crystal	system	method	remark	result
Al at the Σ7 (321)[-111] symmetric tilt grain boundary in bcc Mo	substituting for Mo, 2.69 solute atoms per nm²	LAK + Landauer transport	the same calculation in r2SCAN missed its lab check on pure metals' clean boundaries; may not be converged	ΔRA relative to the clean boundary 0.352 fΩ m²; area-normalized resistance 1.15 fΩ m²; average probability of electron reflection 56.9 %; Landauer conductance per unit area 0.4933 ×10¹⁵ S/m²
Al at the Σ11 (332)[1-10] symmetric tilt grain boundary in fcc Cu	substituting for Cu, 0.83 solute atoms per nm²	LAK + Landauer transport	the same calculation in r2SCAN missed its lab check on pure metals' clean boundaries; may not be converged	ΔRA relative to the clean boundary 0.002 fΩ m²; area-normalized resistance 0.189 fΩ m²; average probability of electron reflection 17.5 %; Landauer conductance per unit area 0.9246 ×10¹⁵ S/m²
interstitial C at the asymmetric 22° grain boundary (10 -9 -1 7)/(5 -11 6 7) in hcp Ru	site ranked 63 of 101 from the most stable by a learned potential, 0.84 solute atoms per nm²	LAK + Landauer transport	the same calculation in r2SCAN missed its lab check on pure metals' clean boundaries	ΔRA relative to the clean boundary 0 fΩ m²; area-normalized resistance 0.664 fΩ m²; R̄ (incident from (10 -9 -1 7) grain) 50.8 %; R̄ (incident from (5 -11 6 7) grain) 52.0 %; Landauer conductance per unit area 0.7738 ×10¹⁵ S/m²